Calculated properties

Within r²SCAN, antiperovskite Li3OBr [Pm-3m, No. 221] is found to have an elastic tensor component C11 of 92.2 GPa, an elastic tensor component C12 of 33.8 GPa and an elastic tensor component C44 of 49.5 GPa.
Within r2SCAN+U, monoclinic K2Ni(CO3)(PO4) [P2_1/m, No. 11] is found to have an avg. Bader vol. (K) of 18.1 Å3, an avg. Bader vol. (Ni) of 8.6 Å3, an avg. Bader vol. (C) of 3.3 Å3, an avg. Bader vol. (P) of 2.9 Å3 and an avg. Bader vol. (O) of 15.7 Å3.